| Compound | Space group | System | Theory | Remark | Result | experiment |
|---|---|---|---|---|---|---|
| Mg-Zr-Ni compound Mg14ZrNi | P-6m2, #187 | neutral Mg vacancy defect (next to 12 Mg), calculated in a cell of 32 atoms | r2SCAN | - | average outward displacement of the defect's nearest neighbors -0.037 Å; maximum host-atom displacement 0.153 Å | - |
| zirconium tantalum tungsten carbide (Zr2Ta2WC5) | C2/m, #12 | (100) facet, t_film = 9.2 Å | HSE06 | doubtful: it includes the strain energy of another functional's geometry | surface formation energy 3.40 J/m² | - |
| InGa4AlSb6 | Cm | - | PET-MAD-S 1.6 (machine-learned potential) | - | Debye characteristic temperature from elastic data 243.5 K | - |
| Ba-Pt compound BaPt3 | R-3m, #166 | - | PBEsol | - | D(E) averaged from about 0.2 eV below to about 0.2 eV above EF 0.530 states/eV per atom; Voigt–Reuss–Hill shear modulus 35.20 GPa; isotropic Young's modulus in the Voigt–Reuss–Hill (VRH) scheme 93.09 GPa; elastic stiffness c11 279.1 GPa; elastic stiffness c12 83.21 GPa; elastic stiffness c13 4.21 GPa | - |
| Co-Al compound CoAl | P3m1, #156 | - | r2SCAN | - | enthalpy of formation -0.10 eV per atom | CoAl (ξ): formation enthalpy = -110 kJ/mol |
| Sc-Ag-Ga compound Sc3Ag2Ga4 | C2/m, #12 | - | BEEF-vdW | doubtful: it includes the strain energy of another functional's geometry | enthalpy of formation -0.43 eV per atom | - |
| platinum oxide (Pt3O4) | Pm-3n, #223 | (111) facet, t_film = 4.8 Å | HSE06 | doubtful | calculated smallest direct gap 0.350 eV | - |
| TaRb2SBr5 | I4mm, #107 | - | HSE06 | - | calculated electronic band gap 2.77 eV | - |